formula & method & remark & work of separation [J/m²] & work of adhesion (at most twice the metal's surface energy) [J/m²] & contact angle [degrees] \\
\hline
film of Ni(111) on SnO$_2$(100) (rutile type) & r²SCAN+rVV10 & this method failed a lab check: a work of adhesion's change between two substrates & 1.86 & 1.86 & 104 \\